When Ni₈N (space group Fm-3m, cubic) is calculated with LDA, the net magnetic moment is 0.30 μB per atom.
We ran r2SCAN on Ni₃PtMn₂ (space group P2/m, monoclinic) and found that its net magnetic moment is 1.61 μB per atom.
When Cu₃Ni₄Co₅ (space group Cm, monoclinic) is calculated with r2SCAN, the net magnetic moment is 1.01 μB per atom.
We ran PBEsol on a thin film exposing the (100) face of AgTiZr (ca. 9 Å thick, outermost silver exchanged for lithium) and found that its net magnetic moment is 0.16 μB per atom.
We ran r2SCAN on the Ba₂PoMnO₆ (110) surface (space group Fm-3m, cubic) (8.7 Å thick) (remark: not the ground state) and found that its net magnetic moment is 0.30 μB per atom.
We ran r2SCAN on Ti₃FeMnO₈ (space group Cm, monoclinic) (remark: not the ground state) and found that its net magnetic moment is 0.69 μB per atom.
We ran v2-sregTM on CoNdAsO (space group P4/nmm, tetragonal) and found that its net magnetic moment is 0.88 μB per atom.
When the VSiO₃ (001) surface (space group C2/c, monoclinic) (9.9 Å thick) is calculated with r2SCAN (remark: not the ground state), the net magnetic moment is 0.50 μB per atom.
When Ru₃MnV₂ (space group P4/mmm, tetragonal) is calculated with HSE06 (remark: not the ground state), the net magnetic moment is 0.86 μB per atom.
We ran HISS on the Al₂CoFe₄ (0001) surface (space group R-3m, rhombohedral) (5.8 Å thick) and found that its net magnetic moment is 1.85 μB per atom.
We ran OFR2 on a thin film exposing the (100) face of AgPd₈Fe₂ (~13 Å thick, indexed on the ordered crystal's axes) and found that its net magnetic moment is 0.82 μB per atom.
We ran HSE06 on the RuCs₄O₄ (100) surface (space group I4/m, tetragonal) (8.5 Å thick) (remark: not the ground state) and found that its net magnetic moment is 0.22 μB per atom.
When a thin film exposing the (100) face of PtCo₂Mo (ca. 7 Å thick, outermost cobalt exchanged for rhodium) is calculated with PBEsol, the net magnetic moment is 0.25 μB per atom.
We ran PBEsol on the GaNi₈Pt₂ (110) surface (space group C2/m, monoclinic) (10.4 Å thick) and found that its net magnetic moment is 0.39 μB per atom.
When ZnPt₅Co₄ (space group P4/mmm, tetragonal) is calculated with r²SCAN+rVV10, the net magnetic moment is 0.99 μB per atom.
When a (010) film of Mn3Fe2Co (about 8 Å thick (on the ordered crystal's own axes), with Pt for the outermost Mn) is calculated with HSE06, the net magnetic moment is 2.59 μB per atom.
We ran LDA on the Al₃Co (0001) surface (space group P6₃/mmc, hexagonal) (3.7 Å thick) and found that its net magnetic moment is 0.15 μB per atom.
We ran HSE06 on a thin film exposing the (11-20) face of Cu₃NiCo (ca. 7 Å thick, outermost cobalt exchanged for iridium) and found that its net magnetic moment is 0.52 μB per atom.
We ran PBEsol on the MnKTe₂ (100) surface (space group I-4m2, tetragonal) (10.7 Å thick) and found that its net magnetic moment is 0.94 μB per atom.
We ran LDA on the InFe₂Nb (110) surface (space group Fm-3m, cubic) (4.3 Å thick) and found that its net magnetic moment is 0.75 μB per atom.
When Ga₅Co₆Fe (space group Cmmm, orthorhombic) is calculated with r2SCAN, the net magnetic moment is 0.59 μB per atom.
We ran HISS on the Pd₃Co₅ (11-20) surface (space group P3m1, trigonal) (3.9 Å thick) (remark: doubtful: the run may have ended in a false, metastable or unconverged electronic or spin state) and found that its net magnetic moment is 1.45 μB per atom.
When a thin film exposing the (110) face of Al₂FeMn (ca. 8 Å thick, outermost aluminum exchanged for indium) is calculated with vdW-DF-C09, the net magnetic moment is 0.96 μB per atom.
When the Ni₃Pt (11-20) surface (space group R-3m, rhombohedral) (7.8 Å thick) is calculated with r2SCAN, the net magnetic moment is 0.69 μB per atom.
When a thin film exposing the (0001) face of PdCo₃ (ca. 8 Å thick, outermost palladium exchanged for tungsten) is calculated with HSE06, the net magnetic moment is 1.33 μB per atom.
We ran WC on PdNi (space group C2/m) and found that its net magnetic moment is 0.54 μB per atom.
We ran r2SCAN on CoPt₄ (space group I4/m, tetragonal) and found that its net magnetic moment is 0.73 μB per atom.
We ran r2SCAN on the AgCo₂Ir (11-20) surface (space group R-3m, rhombohedral) (4.0 Å thick) and found that its net magnetic moment is 0.97 μB per atom.
We ran r²SCAN+SOC on Co2Pt3 (space group I4/mmm) and found that its net magnetic moment is 1.03 μB per atom.
We ran PBEsol on a (10-11) film of BaFe2H6 (about 9 Å thick (on the ordered crystal's own axes), with Cl for the outermost H) (remark: doubtful: the cells may differ in a second way, such as a distortion that only some of them made, so their differences needn't come from the stated change) and found that its net magnetic moment is 0.55 μB per atom.
When MgLa2IrO6 (space group P21/c) is calculated with HISS, the net magnetic moment is 0.10 μB per atom.
When Ni₃PtFe₂Mn₄ (space group P4mm, tetragonal) is calculated with WC, the net magnetic moment is 1.41 μB per atom.